With GGA-PBEsol, we obtain for triclinic ordered Zn0.375Cd0.625Te (space group P1, no. 1) an E_mix (ref. ZnTe and CdTe, both I4/m) of 9.082 meV/atom and an orientationally averaged effective hole mass (harmonic average) of 0.278 m_e.